Computed values

## rhombohedral Sb2Te3 (R-3m)
HSE06 hybrid DFT results
remark: without spin-orbit coupling
computed band gap: 0.43 eV
experimental value: band gap 0.3 eV (300 K)

## orthorhombic LaBN2 (Cmc21)
HSE06 hybrid DFT results
computed band gap: 3.17 eV

## Cs2MgGeTe4 (I-42m)
HSE06 hybrid DFT results
computed band gap: 1.63 eV

## tetragonal Cs4ZnBeSn2Te8 (P42/nnm)
r²SCAN+rVV10 results
computed band gap: 0.79 eV